Computed values

## Br3Cs2I3Sn [Fmm2]
HSEsol results
calculated smallest direct gap: 1.324 eV
lab value: Br3Cs2I3Sn (cubic, Fm-3m): band gap = 1.43 eV

## scandium aluminate [I4/mcm], pressurized to 4 GPa
PBEsol results
change in volume: -1.849 %

## chalcopyrite zinc germanium arsenide [I-42d]
r2SCAN results
elastic constant C33: 111.4 GPa
elastic constant C44: 57.81 GPa
Poisson's ratio (Hill average): 0.240
longitudinal speed of sound in a polycrystal: 4.955 km/s
transverse speed of sound in a polycrystal: 2.897 km/s
elastic Debye temperature: 339.0 K
lab value: transverse speed of sound = 2.73 km/s, Debye temperature = 263 K (from elastic constants)

## Ba2Cl6CsRb [P4/mmm]
PET-OMAD-S+D3(BJ) (machine-learned potential) results
remark: without LO-TO splitting
highest zone-center phonon: 261 cm-1

## antifluorite lithium oxide, biaxially strained by +1.6% in the (111) plane, cell otherwise fixed
r2SCAN results
energy relative to the unstrained cell: 2.678 meV/atom
mean in-plane stress, positive in tension: 3.349 GPa

## Al4Se3S [P3m1]
PBEsol+D3 results
hole mass (harmonic mean over directions): 0.411 m_e

## HfTiVN3 [I4mm], +2.4% biaxial strain in the (001) plane
rev-vdW-DF2 results
density of states within about 0.2 eV of the Fermi level: 0.592 states/eV per atom

## GeMg2O6Sn [R3], (11-20) biaxial strain, ε = -1%
HSE06@PBE results
calculated smallest direct gap: 4.034 eV

## SrAl2TiO6 [R32], at 12 GPa
PET-OMAD-S (machine-learned potential) results
volume: 9.4 Å³/atom

## AlTaO4 [Cmc21]
PBEsol results
density: 6.342 g/cm³
mean distance to the nearest neighbour: 1.841 Å
lattice constant a: 3.624 Å
lattice constant b: 15.95 Å
lattice constant c: 4.928 Å
mean distance from the Al site to its 7 nearest neighbours: 2.216 Å
lab value: AlTaO4 (alumotantite, Pbcn): density = 7.47 g/cm³

## thallium iodide, 2D form, biaxial strain ε_∥ = +1%
r2SCAN results
electron effective mass: 0.27 m_e

## ordered W0.5Mo0.5Te2 [P-6m2], (0001) biaxial strain, ε = +1.5%
PBE+SOC results
calculated smallest direct gap: 0.515 eV